an N vacancy near the interface of pseudomorphic Al0.5Ga0.5N on GaN(0001), 3.6 Å into the GaN from interface 2, the N face, (000-1), of GaN against Al0.5Ga0.5N, at a site bonded to 4 Ga; TASK (remark: one site in one model; a metastable level in HSE06; the same calculation in HSE06 missed its lab check); thermodynamic charge transition level ε(+3/+2) referenced to the GaN valence band maximum 0.06 eV
near-interface N vacancy complexed with 2 H atoms for Si3N4 on the polar faces of GaN, 1.4 Å inside GaN from interface 1, Si3N4/GaN on the (0001) Ga face; r²SCAN (remark: one site in one model; a metastable level in HSE06; the passivant doesn't stay bonded at the defect; its depth differs with its charge; the same calculation in HSE06 missed its lab check); thermodynamic charge transition level ε(+3/+2) referenced to the GaN valence band maximum 1.51 eV; thermodynamic charge transition level ε(+2/+1) referenced to the GaN valence band maximum 1.19 eV
an N vacancy near the interface of Al2O3 on GaN(0001), 0.9 Å into the GaN from interface 2, the N face, (000-1), of GaN against Al2O3; TASK (remark: one site in one model; includes a wider rearrangement of the stack; a lower state of another sort isn't counted; the same calculation in HSE06 missed its lab check); thermodynamic charge transition level ε(+3/+1) referenced to the GaN valence band maximum 0.08 eV
gallium vacancy near the interface of HfO2 with the (0001) surface of GaN, 4.2-Å depth in GaN relative to interface 2, (000-1) (N-polar) GaN face adjoining HfO2, bonded to 4 N atoms; TASK (remark: one site in one model; the defect moves or rebonds away from this site; includes a wider rearrangement of the stack; the same calculation in HSE06 missed its lab check); thermodynamic charge transition level ε(+3/-1) referenced to the GaN valence band maximum 0.74 eV
near-interface Ga vacancy, SiO2 on the polar faces of GaN, GaN side of interface 1, the Ga-face (0001) of GaN facing SiO2, 0.6 Å in, 3 N and 1 O neighbours; TASK (remark: one site in one model; includes a wider rearrangement of the stack; the same calculation in HSE06 missed its lab check); thermodynamic charge transition level ε(+1/-2) referenced to the GaN valence band maximum 2.20 eV
Al vacancy near the pseudomorphic Al0.25Ga0.75N/GaN(0001) interface, 6.1 Å into the Al0.25Ga0.75N from interface 2, the N-face (000-1) of GaN against Al0.25Ga0.75N, site bonded to 4 N; TASK (remark: one site in one model; the same calculation in HSE06 missed its lab check); thermodynamic charge transition level ε(0/-1) referenced to the GaN valence band maximum 0.85 eV; thermodynamic charge transition level ε(-1/-2) referenced to the GaN valence band maximum 1.26 eV
Al2SiO5/GaN(0001) interface with a nearby nitrogen vacancy, 1.5 Å inside GaN from interface 1, Al2SiO5/GaN on the (0001) Ga face; HISS (remark: one site in one model; the defect moves or rebonds away from this site; includes a wider rearrangement of the stack; the same calculation in HSE06 missed its lab check); thermodynamic charge transition level ε(+3/+1) referenced to the GaN valence band maximum 2.86 eV